Computed values

[DFT-r2SCAN] BIr5RhScSn (space group #44): atomic volume = 14 Å³ per atom